{"compound": "AlGa3In2N6", "space_group": "No. 8", "system": "substitutional tin impurity at the indium site (site 2 of 2), 1 out of 6", "method": "PET-OMAD-S (machine-learned potential)", "energy of substitution [eV]": 0.11}
{"compound": "MoW3Ta", "space_group": "No. 42", "method": "EAM (force field)", "cell volume per atom [A^3/atom]": 16.2}